Computed values

compound & symmetry & system & functional & remark & result \\
\hline
Al4N3P & P3m1 & carbon on the nitrogen site (site 3 of 3), 16.7% C-doped & GGA-PBEsol & - & density of states N(E) averaged over approximately EF ± 0.4 eV 0.103 states/eV per atom \\
Pt3Rh & Pm-3m & - & GGA-PBEsol & doubtful & ΔE_mix vs. Fm-3m Rh and Fm-3m Pt -11.52 meV/atom \\